First-principles data

compound, symmetry, system, method, remark, A(⁹¹Zr) principal value (smallest in magnitude) [MHz], zirconium-91 principal hyperfine coupling (intermediate in magnitude) [MHz], A(⁹¹Zr) principal value (largest in magnitude) [MHz]
ordered Hf0.5Zr0.5O2, Pc, "F_O–F_O, polar orthorhombic phase, Hf and Zr in alternate (001) planes, charge +1, spin 1/2, on the O site with 1 Hf and 2 Zr at a mean 2.11 Å and the O site with 2 Hf and 1 Zr at a mean 2.11 Å, about C1 symmetry, nucleus: Zr with 7 O at 2.03 to 2.30 Å, 3.47 Å from the atom with the most spin", DFT-HSE06, "hardly checked against measurements for such a metal; this charge is never the stable one; much of the isotropic part may be the PAW potential's error; the isotropic part is numerically unsure by about 3 MHz; the orbital term is left out, and may be large; the isotropic part lacks core polarization", -5.78, -7.22, -8.14